Formula & Symmetry & Case & Theory & Remark & Result \\
\hline
W3N8 & Cmmm & -0.5% biaxial strain in the (100) plane & SCAN & - & density of states within about 0.4 eV of the Fermi level 0.742 states/eV per atom \\
Au$_{3}$Bi$_{2}$ & P$\bar{3}$m1, No. 164 & - & PET-OMAD-S (machine-learned potential) & doubtful: it relaxed to a cell whose proportions differ from the given one's by over 8% & volume 23.4 Å³/atom \\